| Crystal | System | Functional | Remark | Result |
|---|---|---|---|---|
| AlBrI3 on Al/Sc-terminated Al3Sc(111) | - | r²SCAN+rVV10//rev-vdW-DF2 | the same calculation in rev-vdW-DF2 missed its lab check; some starts fell apart, so it may be short-lived | E_f (vs. Al(s), HBr(g), HI(g), H2(g)) -6.42 eV |
| clean anatase TiO2(101) | surface Ti atom (bonded to 5 O, and to O of the adsorbate; 0.6 Å below the adsorbate-free surface's top heavy atom) beside intact adsorbed MoO2Cl2, coverage = 0.86/nm2 | HSE06 ΔSCF on r²SCAN+rVV10 geometries | its lab check passed, but had no case like this; partly dissociated, with a bond stretched by over 18%; its calibration, in a metal, may not carry over; less sure for a transition metal in a compound | Ti 2p3/2 core ionization energy (relative to the vacuum level of the surface with no adsorbate, calibrated using one experimental peak) 463.73 eV |
| a-InGaZnO4 | Zn atom (neighbours O at 1.89, 1.95 and 1.99 Å; H at 1.75 Å; nearest metal Ga at 2.97 Å; 1.75 Å from the defect) at an O vacancy holding one H (charge +1; as H on metal; the missing O was bonded to 1 In and 2 Zn; nearest metals Zn at 2.0 Å, In at 2.1 Å, Zn at 2.3 Å, Ga at 2.8 Å and Ga at 3.0 Å) | r²SCAN | such values missed their lab check; a learned potential made the glass | nuclear quadrupole coupling constant C_Q of ⁶⁷Zn 21.6 MHz; electric field gradient asymmetry parameter 0.54 |
| F on O's site in amorphous In-Ga oxide (In:Ga = 1:1) | at an O site originally bonded to Ga at 1.88 Å, Ga at 1.90 Å, In at 2.18 Å | r²SCAN | a learned potential made the glass; not checked against measurements; one site in one model; may include the glass's own relaxation | (+/-) CTL below the CBM -0.76 eV |
| gas-phase reaction CH3C(O)OH + Si(OCH3)(OSiH3)3 → Si(OH)(OSiH3)3 + CH3OC(CH3)O | second reactant: a molecular model of a methoxy group; surface modeled: silica | ωB97M-V//ωB97X-D3(BJ) | not checked against measurements | enthalpy of reaction at 298 K -10.7 kJ/mol; ΔrG(100 °C, 1 bar) -11.4 kJ/mol; ΔrG(200 °C, 1 bar) -12.2 kJ/mol; ΔrG(300 °C, 1 bar) -13.2 kJ/mol; ΔrG(400 °C, 1 bar) -14.4 kJ/mol |
| the gas-phase reaction LaCl2I → LaCl2 + I | - | a collision-limit estimate on ωB97M-V//PBE0-D3(BJ) | not checked against measurements | upper-limit estimate of log10(k∞ / s⁻¹) at T = 200 °C -25.4; upper-limit estimate of log10(k∞ / s⁻¹) at T = 300 °C -18.1; upper-limit estimate of log10(k∞ / s⁻¹) at T = 400 °C -13.0 |
| β-Si3N4(0001) with 6.0 NH2 and 6.0 NH per nm² | F atom (in F4H2NW; bonded to W) of the adsorbed product of the step N-WF5* + NH3 → N-WF4(NH2)* + HF (earlier: WF6 binds at N-H and loses F as HF), coverage 0.67 per nm² | HSE06 ΔSCF on r²SCAN+rVV10 geometries | its lab check passed, but had no case like this; the product may have lower forms | F 1s core ionization energy (relative to the vacuum level of the surface with no adsorbate, calibrated using one experimental peak) 687.31 eV |
| non-crystalline In-Zn oxide of metal composition In:Zn = 1:3 | O atom (neighbours Zn at 1.97 Å (which has 4 O), Zn at 2.01 Å (4 O), Zn at 2.01 Å (4 O), Zn at 2.07 Å (4 O); 2.76 Å from the defect) at interstitial H (charge -1; as H on metal; nearest metals Zn at 1.6 Å, Zn at 1.9 Å, In at 2.7 Å, Zn at 2.9 Å and Zn at 2.9 Å) | HSE06 on r²SCAN geometries | such values missed their lab check; a learned potential made the glass; usually not the lowest form at this charge; includes a lasting rearrangement of the glass | ¹⁷O C_Q 4.70 MHz; electric field gradient asymmetry parameter 0.08 |